[optB86b-vdW] Mo₃V (Fm-3m, No. 225), at 7.5 GPa: spectral reflectance at 589 nm = 62.27 %, index of refraction at 589 nm = 3.972, absorption index k at 589 nm = 4.170, index of refraction at 193 nm = 0.752, absorption index k at 193 nm = 3.166